Crystal; Functional; r2SCAN-BTE κ_l ∥ a at 300 K [W/mK]; Lattice thermal conductivity along the b axis at 300 K (BTE, r2SCAN) [W/mK]; κ_L,c(300 K) from DFT (r2SCAN) + phonon BTE [W/mK]; κ-weighted median phonon MFP (r2SCAN, BTE, 300 K) [nm]; Isotopically pure average lattice thermal conductivity at 300 K (r2SCAN, BTE) [W/mK]; Fractional four-phonon contribution to the inverse lifetime of heat-carrying phonons at 300 K from Boltzmann transport theory at the r2SCAN level [%]
stannite CuZn2InS4; DFT-r2SCAN; 13.61; 13.61; 13.44; 233.9; 13.74; 17.0